Calculated properties

## orthorhombic ZrTiSi4 in F222, #22, (110) slab, thickness t = 6.4 Å
optB88-vdW results
work function: 4.18 eV

## trigonal CoPdNi in P3m1, #156, (11-20) slab, thickness t = 7.8 Å
vdW-DF2 results
work function: 4.53 eV

## hcp ruthenium in P63/mmc, #194, (0001) slab, thickness t = 17.2 Å
GGA-PBEsol results
work function: 5.19 eV
observed: work function 5.4 eV (hcp, single crystal, (0001) face)

## L12 Fe3Pd, (111) slab, thickness t = 6.5 Å
GGA-PBE results
work function: 4.71 eV

## WTi5C6 in C2/m, (100) surface, 19.2 Å film
r²SCAN results
work function: 4.05 eV

## MnZn in Pm-3m, (110) surface, 4.2 Å film
GGA-PBEsol results
work function: 4.52 eV

## WMo, (001) surface slab, around 10 Å thick, {211} surface in the parent cubic setting, substitutional Nb on the outermost W sites
GGA-PBEsol results
work function: 3.71 eV

## WO2, (110) film, about 10 Å thick, with Se for the outermost O
GGA-PBE results
work function: 4.49 eV

## strontium, (10-10) surface slab, thickness t ≈ 7 Å
GGA-PBEsol results
work function: 2.58 eV

## tetragonal SrPd2BiP in I4mm, #107, (110) slab, thickness t = 8.9 Å
optB88-vdW results
remark: doubtful: the cells may differ in a second way, such as a distortion that only some of them made, so their differences needn't come from the stated change
work function: 3.76 eV

## Sc2Ta2GaAs in F222, (110) surface, 11.4 Å film
GGA-PBE results
work function: 3.62 eV

## cubic tantalum monoboride in Fm-3m, #225, (110) slab, thickness t = 11.4 Å
GGA-PBE results
work function: 4.27 eV
observed: TaB (Cmcm): work function 2.9 eV